Calculated properties

crystal & symmetry & theory & max. atomic moment [μ_B] & spontaneous magnetization [T] & magnetic energy difference ΔE = E$_{other}$ − E$_{FM}$ (lowest-energy other order) [meV per magnetic atom] \\
\hline
Co2Zr2TaN5 & Pc & r2SCAN & 2.00 & 0.00 & -122 \\
IrO(NO$_{3}$)$_{2}$ & C2/c, monoclinic & r2SCAN+rVV10 & 0.17 & 0.00 & -17 \\